Simulation summary

formula, symmetry, method, hole eff. mass (directional harmonic avg.) [m_0], mixing energy relative to Al₅PAs₄ and Al₅PSb₄ in the Imm2 structure [meV per atom]
ordered AlP₀.₂Sb₀.₄As₀.₄, Cm, WC, 0.320, 17.13